Simulation summary

At the r²SCAN level, CsHoCdTe3 (space group Cmcm, orthorhombic) shows a formation energy of -1.30 eV/atom. According to r²SCAN, Na5RhO4 (space group C2/m, monoclinic) has a formation energy of -1.33 eV/atom. At the r2SCAN+U level, BaMg2Mo3O12 (space group R-3c, rhombohedral) shows a formation energy of -2.46 eV/atom. According to r²SCAN, LaPtIn2 (space group Cmcm, orthorhombic) has a formation energy of -0.90 eV/atom. According to r²SCAN, K3Ba3VAs4 (space group P63mc) has a formation energy of -0.94 eV/atom. At the r²SCAN level, SrFeO3 (space group R-3m, rhombohedral) shows a formation energy of -2.26 eV/atom. At the r2SCAN+rVV10 level, Rb2BaCrI6 (space group P-1) shows a formation energy of -1.48 eV/atom. According to r²SCAN, CsHgCl3 (space group P6_3/mmc, hexagonal) has a formation energy of -1.42 eV/atom.